First-principles data

HISS predicts that N on O's site in amorphous In-Ga-Zn oxide (In:Ga:Zn = 5:1:6) (at an O site originally bonded to Zn at 2.02 Å, Zn at 2.03 Å, In at 2.17 Å, In at 2.19 Å) (remark: a learned potential made the glass; not checked against measurements, and a related check on crystals missed; a single hole may be bound too weakly; one site in one model) has an effective two-electron correlation energy (U_eff) of 0.12 eV.
ωB97M(2)//PBE0-D3(BJ) predicts that the gas-phase reaction La(dmap)3 + H2O → La(OH)(dmap)2 + Hdmap (dmap: 1-dimethylamino-2-propoxo) (remark: not checked against measurements) has a ΔH_rxn at 298 K of 50.1 kJ mol⁻¹.
detailed balance with unit sticking on r2SCAN+rVV10//rev-vdW-DF2 gives SiH3F surface species on a NbSi2(10-12) slab with silicon termination (remark: the same calculation in rev-vdW-DF2 missed its lab check on binding energies; some starts fell apart, so it may be short-lived) a common logarithm of the desorption rate coefficient k_des in s⁻¹ at 200 °C of 5.5, a common logarithm of the desorption rate coefficient k_des in s⁻¹ at 300 °C of 7.4 and a common logarithm of the desorption rate coefficient k_des in s⁻¹ at 400 °C of 8.8.
r2SCAN+rVV10 predicts that o-HfO2:Zr (Pca2₁, 75% of cations) with the dopants filling successive neighbouring cation planes stacked along [010] (Zr24Hf8O64 supercell, cell shape and volume relaxed to zero stress) has a mean Bader charge on Zr atoms of 2.69 e, a mean Bader charge on Hf atoms of 2.73 e and a mean Bader charge on O atoms of -1.35 e.
r2SCAN meta-GGA gives polar orthorhombic (Pca21) HfO2 with Pb on 6.25% of the cation sites and compensating vacancies on 3.12% of the O sites (stress-free, one Hf30Pb2O62 SQS, monodomain, 1 = long axis, 3 = polarization direction with fluorite as the nonpolar reference) (remark: not checked against measurements) an elastic constant C11 of 340 GPa, an elastic constant C22 of 355 GPa, an elastic constant C33 of 358 GPa, an elastic constant C23 of 115 GPa, an elastic constant C13 of 94 GPa and an elastic constant C12 of 119 GPa.
ωB97M-V/SMD//B3LYP-D4 predicts that the reaction in which HF cleaves the Ta–N bond of TaO(OH)2-NHTaO(OH)2, a model fragment of an oxidised tantalum nitride surface, in an aqueous medium (explicit solvation by 3 further H2O, 1 mol dm⁻³ etchant, mechanism in which the metal first coordinates the new ligand) (remark: this method missed its lab check; the change with temperature is unreliable; B3LYP-D4 and ωB97M-V disagree, so the saddle may be misplaced; a lower path may exist; the metal has fewer neighbors than in many solids, so may react far more easily than its film; the metal may hold too few waters; ωB97M-V's barriers on metals are below measured ones; forms with a further bridge, which can be much lower, were left out) has an activation free energy at 80 °C (largest rise from the reactants or any earlier minimum) of 144.2 kJ mol⁻¹ and a log10 of the pseudo-first-order Eyring rate constant per bond in s⁻¹ at 80 °C and 1 mol/L etchant of -8.5.
r2SCAN meta-GGA predicts that a Zn atom (bonded to 4 O and 1 H; to 4 O without the defect; 1.72 Å from the defect) at an O vacancy holding two H (charge 0; as two H on metals; the missing O was bonded to 2 In and 2 Zn; nearest metals Zn at 1.9 Å, In at 2.1 Å, In at 2.2 Å, Zn at 3.0 Å and Zn at 3.3 Å) in a-InZnO (In:Zn = 1:2) (remark: not checked against measurements; a learned potential made the glass; with the core hole its sign may differ) has an initial-state Zn 1s core-level shift (CLS) from the mean Zn binding energy in the defect-free film of -0.16 eV and an initial-state Zn 1s core-level shift (CLS) from the same atom's binding energy in the pristine structure of -0.14 eV.
binary-encounter-Bethe (BEB) theory on Hartree-Fock orbitals with an ωB97M-V threshold predicts that gaseous SnCl2(NCMe) (name: (acetonitrile)dichlorotin) (remark: not checked against measurements) has an electron-impact ionization rate constant (Maxwellian EEDF, Te = 2 eV) of 4.1e-16 m³/s, an electron-impact ionization rate constant (Maxwellian EEDF, Te = 3 eV) of 3.4e-15 m³/s, an electron-impact ionization rate constant (Maxwellian EEDF, Te = 5 eV) of 2.2e-14 m³/s and an electron-impact ionization rate constant (Maxwellian EEDF, Te = 10 eV) of 1.1e-13 m³/s.
harmonic transition-state theory on rev-vdW-DF2 gives scission of TiH* into Ti* and H* on a TiN(100) surface exposing both N and Ti (remark: this method missed its lab check on barriers) a base-10 logarithm of the forward reaction rate constant in s⁻¹ at 200 °C of 1.0, a base-10 logarithm of the forward reaction rate constant in s⁻¹ at 300 °C of 3.0, a base-10 logarithm of the forward reaction rate constant in s⁻¹ at 400 °C of 4.5 and a log10 of the reverse rate constant in s⁻¹ at 300 °C, per site at unit coverages of 10.7.
r2SCAN+rVV10 gives one Mn atom on free-standing graphene with a divacancy whose 4 rim atoms are alternately substituted by N and O (transition state for permeation through the layer) a perpendicular distance from the mid-plane of the sheet of 0.00 Å, a Bader charge of Mn of 1.42 e, a nearest-neighbor Mn–N distance of 1.93 Å, a nearest-neighbor Mn–O distance of 2.04 Å and a sheet deformation energy of 0.81 eV.
HSE06 on r2SCAN geometries predicts that an O atom (bonded to 2 In and 2 Zn at 1.94 to 2.17 Å) in low-density non-crystalline InGaZnO4 (mass density 5.24 g/cm³) (no defects, quench #3) (remark: such values missed their lab check; a learned potential made the glass) has a ¹⁷O quadrupole coupling constant (C_Q) of 1.94 MHz.
HSE06 (relaxed in HSE06) gives oxygen interstitial defect in a-In-Ga-O, In/Ga = 2/1 (where, in charge state 0, a peroxide bond joins an O with 2.14 and 2.15 Å bonds to In and an O with 2.27, 2.28 and 2.63 Å bonds to In) (remark: a learned potential made the glass; not checked against measurements, and a related check on crystals missed; one site in one model; a lower form of another sort isn't counted) a charge-state transition level (−1/−2) under the CBM of 1.28 eV and a charge-state transition level (−1/−2) referenced to the VBM of 1.07 eV.
r2SCAN meta-GGA predicts that aluminum diffusion by exchange with a vacancy in NTa (P-6m2) (substitutional on the N site, paired with a N vacancy, chemical potentials limited by the elemental phases or spontaneous vacancy formation, competing compounds neglected) (remark: this method missed its lab check; may not be converged with the cell's size; an upper bound; diffusion in real samples may be far faster) has an activation energy of diffusion with equilibrium vacancies, Ta-rich of 5.84 eV and an activation energy of diffusion with equilibrium vacancies, N-rich of 8.50 eV.
ωB97X-D3(BJ) gives gaseous In(NMe2)2⁻ (singlet, anion of: bis(dimethylamido)indium) a center-to-ligand In-N separation of 2.172 Å and a N-In-N bond angle of 94 deg.
r2SCAN with HSE06 band edges gives Cl on N's site in GaAl7N8 (Cm) (an ordered alloy, on the 4b site with 3 Al + 1 Ga neighbours at a mean 1.90 Å, in the growth that favours it most, with chemical potentials relative to the elements of -1.82 eV for Cl and -1.3 eV for N) (remark: not converged with the cell's size; not checked against measurements) a defect formation energy of the +1 charge state for EF at the valence band edge of 2.86 eV and a defect formation energy of the -1 charge state for EF at the valence band edge of 13.12 eV.
r2SCAN+rVV10//rev-vdW-DF2 predicts that dissociation of adsorbed HI into H* and I* on Mo(110) at an I precoverage of 6.2 nm⁻² (surface cell area 1.12 nm²) (remark: the same calculation in rev-vdW-DF2 missed its lab check on clean surfaces' barriers) has an activation energy (Ea) relative to the adsorbed reactant state of 0.13 eV and a reverse barrier referenced to the products adsorbed separately of 2.46 eV.
HSE06 hybrid DFT predicts that interstitial H near the interface of amorphous HfO2 on amorphous In3GaZn2O8 (3.0 Å into the amorphous In3GaZn2O8 from interface 1, bonded to 1 O at charge +1, bonded to 1 Hf + 1 Zn at charge -1) (remark: one site in one model; its depth differs with its charge; this method missed its lab check) has a U_eff (q = 0) of -4.21 eV.
r2SCAN ΔSCF on r2SCAN+rVV10 geometries gives an F atom (bonded to Si of the surface; one of 2 alike) of reacted F2 (split into 2 × F (on Si)) on Si(100)-(2×1) with the dangling bond of every dimer atom saturated by one F (adsorption density 0.85 nm⁻²) (remark: not checked against measurements; other products may be lower) a F 1s CLS vs. F-bonded F in gas-phase F2 of -4.64 eV, an initial-state term of ΔEB(F 1s) relative to F bonded to F in gaseous F2 of -1.72 eV and a final-state term of the F 1s CLS (ref. F bound to F in gas-phase F2) of -2.92 eV.
r2SCAN+rVV10 predicts that (Be, Sb) co-doped rutile TiO2 with 1 Be and 2 Sb on Ti sites in 8 formula units (energetically preferred among sampled configurations, mechanically free, P1 structure) (remark: not checked against measurements; the rutile cell is partly reconstructed) has an average Be bond length of 1.617 Å, a minimum first-shell bond length R_min of Be of 1.577 Å, an ECoN(Be) of 3.4, a maximum deviation of beryllium from its ideal crystallographic position of 1.45 Å, an average Sb bond length of 1.985 Å and a minimum first-shell bond length R_min of Sb of 1.916 Å.
DFT (PBEsol) gives S substituting for Si at the coincidence interface of tetragonal WSi2(110) with Si-terminated 3C-SiC(111) (one solute atom per 0.71 nm², matched at 4:9 surface cells, rotated by 0.2°, SiC strained by -1.7% and -2.5%) (remark: the same calculation in r2SCAN missed its lab check; an idealized interface, with no sites tried inside the SiC; includes a transfer of charge that parted faces wouldn't have) a Rice-Wang strengthening energy per solute atom (positive = strengthening, negative = embrittling), solute remaining on the SiC surface of -0.91 eV.
r2SCAN+rVV10 predicts that AlMe3 adsorbed on bare β-Si3N4(0001) (coverage 0.67 per nm², reacted: split into Al (on N) and 3 × CH3 (on Si), 3 Al-C bonds opened) (remark: not checked against measurements; counts from the monomer, though the vapour can be largely dimers; the surface is metastable, as it has a lower form; other products may be lower) has a reactive chemisorption energy, gas-phase reference (negative = exothermic) of -8.10 eV.
rev-vdW-DF2//PBE0-D3(BJ) gives the gas-phase reaction Al(CH3CH(CH2)CH3)2(CH3O) → Al(CH3CH(CH2)CH3)(CH3O)(CH3) + CH3CHCH2 (remark: the same calculation in ωB97M-V missed its lab check on main-group barriers) a transition-state enthalpy relative to reactants at 298 K, one step of 138.5 kJ mol⁻¹.
HSE06 (partly with r2SCAN force constants) + T-matrix and Boltzmann transport gives interstitial Ni in wurtzite GaN (P63mc) (charge +2, 2 unpaired electrons, no free-carrier scattering, 1e20 defects/cm³, averaged over directions) (remark: the same calculation in r2SCAN missed its lab check on dopants that give free carriers; the defect's scattering is probably a little low; leaves out scattering by the defect's spin or reorientation) a suppression of the phonon thermal conductivity at room temperature of 48 % and an increase in inverse thermal conductivity at room temperature of 3.9 m K/kW.
scalar-relativistic MP2 predicts that an isolated neutral S–Xe atom pair (ΔE = E_pair − ΣE_atom, lowest electronic state identified) (remark: not checked against measurements) has a potential energy of interaction with the atoms 2.6 Å apart of 0.801 eV, a potential energy of interaction with the atoms 2.8 Å apart of 0.400 eV, a potential energy of interaction with the atoms 3 Å apart of 0.186 eV and a potential energy of interaction with the atoms 3.25 Å apart of 0.055 eV.
r2SCAN+rVV10 predicts that Li-Ga co-doped wurtzite ZnO with 4.17% Li and 4.17% Ga on the cation sites (zero pressure, one Zn44Li2Ga2O48 SQS) (remark: not checked against measurements) has a c-axis longitudinal acoustic velocity with piezoelectric stiffening of 6.43 km s⁻¹.
DFT (PBEsol) predicts that P_Mo at the (114)[1-10] symmetric tilt grain boundary in C11b MoSi2 (solute coverage of one atom per 0.81 nm²) (remark: not checked against measurements; a lower, rearranged form isn't counted; the fracture surfaces are metastable) has a ΔW_sep per solute atom (Rice-Wang), solute at the most stable site of either fracture surface, negative for embrittlement of -3.71 eV.
transition-state theory on ωB97M-V//r2SCAN+rVV10 predicts that the ligand transfer F* + SiCl4 → Cl* + SiFCl3, which hands Cl to a top Hf atom (originally bonded to 5 F and 3 O; already with 1 Cl in place of as many F) on fluorinated m-HfO2(-111) with 18.3 F/nm² (1.31 nm² surface cell) (remark: r2SCAN+rVV10 missed its lab check on barriers; a higher saddle may lie on the way; the products lie above the transition state; the starting surface has a lower form; the surface is metastable, as it has a lower form) has a log10 of the reaction rate per free site (s⁻¹) from the gas at 1 Torr and 150 °C of -8.5, a log10 of the reaction rate per free site (s⁻¹) from the gas at 1 Torr and 250 °C of -6.8, a log10 of the reaction rate per free site (s⁻¹) from the gas at 1 Torr and 350 °C of -5.7, a log10 of the surface reaction rate constant in s⁻¹ at 150 °C, from the adsorbed state of -2.9, a log10 of the surface reaction rate constant in s⁻¹ at 250 °C, from the adsorbed state of -0.3 and a log10 of the surface reaction rate constant in s⁻¹ at 350 °C, from the adsorbed state of 1.5.
RPBE gives Cl replacing Si at the (131) twin boundary in C54-phase TiSi2 (0.73 nm² of boundary area per solute atom, cell axes in order of increasing length a, b, c) (remark: not checked against measurements) a Δ(2γ_int) per solute atom in the Rice-Wang model, solute in the as-cleaved position (negative = embrittling) of -2.91 eV.
r2SCAN ΔSCF predicts that the hydrogen-silicon pair (H_i–Si_Hf) in HfO4Zr (Pc) (polar orthorhombic phase, Hf and Zr in alternate (001) planes, charge -1, atom: Si with 1 H at 1.40 Å and 3 O at 1.64 to 1.66 Å, part of the defect) (remark: such values missed their lab check; the frozen core may make Si's shifts 10 to 20% too large) has a Si 2p core-level shift with respect to Si_Hf in the 0 charge state of -1.59 eV, an initial-state Si 2p binding-energy shift with respect to the Si_Hf defect with charge 0 of -1.56 eV and a core-hole screening contribution to the Si 2p binding-energy shift with respect to substitutional Si_Hf with charge 0 of -0.03 eV.
scalar-relativistic PBE0 gives an isolated neutral Cl–Tc atom pair (head-on approach along the lowest potential curve found, at the stated c.m. energy) (remark: not checked against measurements) a minimum approach distance at an energy of 1 eV of 1.696 Å, a minimum approach distance at an energy of 3 eV of 1.632 Å, a minimum approach distance at an energy of 10 eV of 1.486 Å, a minimum approach distance at an energy of 30 eV of 1.278 Å, a minimum approach distance at an energy of 100 eV of 1.019 Å and a minimum approach distance at an energy of 300 eV of 0.794 Å.
HSE06 hybrid DFT predicts that interstitial Cl in amorphous In-Ga-Zn oxide (In:Ga:Zn = 1:1:2) (at a site where it rests at charge -1 as a chloride ion, with Cl bonded to Zn at 2.46 Å, Zn at 2.56 Å, Zn at 2.61 Å, In at 2.72 Å, Fermi level at the conduction band minimum, against ½Cl2) (remark: a learned potential made the glass; not checked against measurements; one site in one model) has an E_f (q = -1) of -0.79 eV.
r2SCAN-D4//ωB97X-D3(BJ) predicts that the gas-phase oxidative addition Rh(C2H4)(acac) + Si2H6 → Rh(C2H4)(SiH3)2(acac) (acac: acetylacetonate) (remark: the same calculation in ωB97M-V missed its lab check on transition metals' reaction enthalpies; the bond is only partly broken in the product) has a ΔrH(298 K) of -208.7 kJ mol⁻¹.